amorphous Al2O3 with 7.2 OH/nm², 1-hexyne adsorbed, 1.11 nm² periodic slab model by transition-state theory on ωB97M-V//r2SCAN+rVV10 (remark: not checked against measurements; includes a surface proton's move; one patch of a glass that a learned potential made; the slab has a lower form) → Arrhenius activation energy for molecular desorption (250 °C) 0.81 eV, log10 of the rate coefficient for molecular desorption in s⁻¹ at 150 °C 7.4, log10 of the rate coefficient for molecular desorption in s⁻¹ at 250 °C 9.3, log10 of the rate coefficient for molecular desorption in s⁻¹ at 350 °C 10.5, log10 of the rate coefficient for molecular desorption in s⁻¹ at 450 °C 11.4
amorphous SiO2 with 4.1 OH/nm², MoO2Cl2 adsorbed on a full inhibitor layer of HCOOH (bound by HCOOH + OH* → CHO2* + H2O; 4.1 per nm²), 1.45 nm² periodic slab model by transition-state theory on optB88-vdW//r2SCAN+rVV10 (remark: not checked against measurements; one patch of a glass that a learned potential made; the slab has a lower form; with estimated vibrations) → Arrhenius activation energy for molecular desorption (400 °C) 0.83 eV, log10 of the rate coefficient for molecular desorption in s⁻¹ at 250 °C 8.4, log10 of the rate coefficient for molecular desorption in s⁻¹ at 400 °C 10.2, log10 of the rate coefficient for molecular desorption in s⁻¹ at 550 °C 11.3
bare Ru(0001) slab, (1,3-cyclohexadiene)(p-cymene)ruthenium adsorbed on a full inhibitor layer of acetylacetone (enol) (bound by Hacac → C5H7O2* + ½ H2; 2.5 per nm²), 1.57 nm² periodic slab model by transition-state theory on r2SCAN+rVV10 (remark: not checked against measurements; with estimated vibrations) → Arrhenius activation energy for molecular desorption (250 °C) 0.94 eV, base-10 logarithm of the Arrhenius A factor for non-dissociative desorption in s⁻¹ at 250 °C 18.9, log10 of the rate coefficient for molecular desorption in s⁻¹ at 150 °C 7.8, log10 of the rate coefficient for molecular desorption in s⁻¹ at 250 °C 9.9, log10 of the rate coefficient for molecular desorption in s⁻¹ at 350 °C 11.3
a-Si3N4 slab terminated by NH2 (4.3 nm⁻²) and NH (4.3 nm⁻²), (2,4-dimethylpentadienyl)(ethylcyclopentadienyl)ruthenium adsorbed on a full inhibitor layer of acetic acid (bound by AcOH + NH2* → C2H3O2* + NH3; 4.3 per nm²), 1.16 nm² periodic slab model by transition-state theory on ωB97M-V//r2SCAN+rVV10 (remark: not checked against measurements; one patch of a glass that a learned potential made; the slab has a lower form; with estimated vibrations) → Arrhenius activation energy for molecular desorption (250 °C) 0.99 eV, log10 of the rate coefficient for molecular desorption in s⁻¹ at 150 °C 7.1, log10 of the rate coefficient for molecular desorption in s⁻¹ at 250 °C 9.3, log10 of the rate coefficient for molecular desorption in s⁻¹ at 350 °C 10.9
amorphous HfO2 with 6.7 OH/nm², bis(cyclopentadienyl)dimethylhafnium adsorbed on a full inhibitor layer of trimethoxy(propyl)silane (bound by Si(nPr)(OMe)3 + H* → SiC5H13O2* + CH4O; 2.5 per nm²), 1.19 nm² periodic slab model by transition-state theory on ωB97M-V//r2SCAN+rVV10 (remark: not checked against measurements; one patch of a glass that a learned potential made; with estimated vibrations) → Arrhenius activation energy for molecular desorption (250 °C) 0.68 eV, log10 of the rate coefficient for molecular desorption in s⁻¹ at 150 °C 9.7, log10 of the rate coefficient for molecular desorption in s⁻¹ at 250 °C 11.3, log10 of the rate coefficient for molecular desorption in s⁻¹ at 350 °C 12.3
bare Mo(110) slab, bis(ethylcyclopentadienyl)ruthenium adsorbed on a full inhibitor layer of acetylacetone (enol) (bound by Hacac → C5H7O2* + ½ H2; 3.3 per nm²), less one molecule per cell,, 1.54 nm² periodic slab model by transition-state theory on rev-vdW-DF2//r2SCAN+rVV10 (remark: not checked against measurements; with estimated vibrations) → Arrhenius activation energy for molecular desorption (250 °C) 0.61 eV, log10 of the rate coefficient for molecular desorption in s⁻¹ at 150 °C 10.9, log10 of the rate coefficient for molecular desorption in s⁻¹ at 250 °C 12.3
bare Cu(111) slab, trichloro(cyclopentadienyl)hafnium adsorbed on a full inhibitor layer of acetylacetone (enol) (bound by Hacac → C5H7O2* + ½ H2; 2.7 per nm²), less one molecule per cell,, 1.48 nm² periodic slab model by transition-state theory on r2SCAN+rVV10 (remark: not checked against measurements; the inhibitors move aside, over an unknown barrier; with estimated vibrations) → Arrhenius activation energy for molecular desorption (250 °C) 1.06 eV, base-10 logarithm of the Arrhenius A factor for non-dissociative desorption in s⁻¹ at 250 °C 18.2, log10 of the rate coefficient for molecular desorption in s⁻¹ at 150 °C 5.6, log10 of the rate coefficient for molecular desorption in s⁻¹ at 250 °C 8.0, log10 of the rate coefficient for molecular desorption in s⁻¹ at 350 °C 9.6
amorphous TiO2 with 4.1 OH/nm², bis(tert-butylimido)bis(dimethylamido)molybdenum adsorbed, 1.46 nm² periodic slab model by transition-state theory on optB88-vdW//r2SCAN+rVV10 (remark: not checked against measurements; one patch of a glass that a learned potential made) → Arrhenius activation energy for molecular desorption (250 °C) 1.64 eV, log10 of the rate coefficient for molecular desorption in s⁻¹ at 150 °C 4.9, log10 of the rate coefficient for molecular desorption in s⁻¹ at 250 °C 8.7, log10 of the rate coefficient for molecular desorption in s⁻¹ at 350 °C 11.2, log10 of the rate coefficient for molecular desorption in s⁻¹ at 450 °C 13.0
TiN (100), bare, tricarbonyl(trimethylenemethane)ruthenium adsorbed on a full inhibitor layer of benzenethiol (bound by PhSH → C6H5S* + ½ H2; 2.8 per nm²), less one molecule per cell,, 1.78 nm² periodic slab model by transition-state theory on rev-vdW-DF2//r2SCAN+rVV10 (remark: not checked against measurements; its electronic state is in doubt; with estimated vibrations) → Arrhenius activation energy for molecular desorption (250 °C) 0.88 eV, log10 of the rate coefficient for molecular desorption in s⁻¹ at 150 °C 8.8, log10 of the rate coefficient for molecular desorption in s⁻¹ at 250 °C 10.9, log10 of the rate coefficient for molecular desorption in s⁻¹ at 350 °C 12.2
bare W(110), HfCl4 adsorbed on a full inhibitor layer of trichloro(propyl)silane (bound by Si(nPr)Cl3 → SiC3H7* + 3 Cl*; 1.3 per nm²), 1.48 nm² cell by transition-state theory on optB88-vdW//r2SCAN+rVV10 (remark: not checked against measurements; with estimated vibrations) → Arrhenius activation energy for molecular desorption (250 °C) 0.92 eV, log10 of the rate coefficient for molecular desorption in s⁻¹ at 150 °C 7.3, log10 of the rate coefficient for molecular desorption in s⁻¹ at 250 °C 9.4, log10 of the rate coefficient for molecular desorption in s⁻¹ at 350 °C 10.9
Si(100)-(2×1):H with one H per dimer atom, HfCl4 adsorbed on a full inhibitor layer of butylphosphonic acid (bound by BuPO3H2 + H* → PC4H10O3* + H2; 5.1 per nm²), 1.18 nm² periodic slab model by transition-state theory on rev-vdW-DF2//r2SCAN+rVV10 (remark: not checked against measurements; with estimated vibrations) → Arrhenius activation energy for molecular desorption (250 °C) 0.36 eV, log10 of the rate coefficient for molecular desorption in s⁻¹ at 150 °C 12.1, log10 of the rate coefficient for molecular desorption in s⁻¹ at 250 °C 13.0
AlN(0001) with 0.75 ML NH2 + 0.25 ML NH3 on the surface Al atoms, bis(cyclopentadienyl)ruthenium adsorbed, 1.00 nm² periodic slab model by transition-state theory on optB88-vdW//r2SCAN+rVV10 (remark: not checked against measurements; the polar slab has an unscreened field) → Arrhenius activation energy for molecular desorption (250 °C) 0.54 eV, log10 of the rate coefficient for molecular desorption in s⁻¹ at 150 °C 9.8, log10 of the rate coefficient for molecular desorption in s⁻¹ at 250 °C 11.1, log10 of the rate coefficient for molecular desorption in s⁻¹ at 350 °C 11.9, log10 of the rate coefficient for molecular desorption in s⁻¹ at 450 °C 12.4